First-principles data

BNO4 (P21/c), (110) surface by r2SCAN+rVV10 -> surface energy σ 0.17 J/m^2
La2 O5 Sb1 (P21/c) by r2SCAN+rVV10 -> volume 15.3 A^3/atom
As1 Fe1 Pd1 (Pm) by r²SCAN -> largest atomic magnetic moment 3.17 μB, magnetization 0.00 T, Fermi-level spin polarization magnitude 0.00 %, energy of the lowest non-ferromagnetic order relative to the ferromagnetic state -143 meV per magnetic atom
Mg1 Mn2 Pd2 Ti3 (P4/mmm) by r2SCAN+rVV10 -> bulk modulus B0 156 GPa
In3 N4 Y1 (P3m1) by r²SCAN -> net spin moment 0.00 μB/atom
Ti6NH (P-31c) by r²SCAN -> E_f -0.61 eV/atom
LiBe4P3 (I-4m2) by AFQMC on cohesion (against r2SCAN) -> cohesive energy correction ΔE_coh from AFQMC -0.07 eV/atom
Ga1 Hf1 O6 Sb1 (P21/c) by r2SCAN+rVV10 -> net spin moment 0.00 μB/atom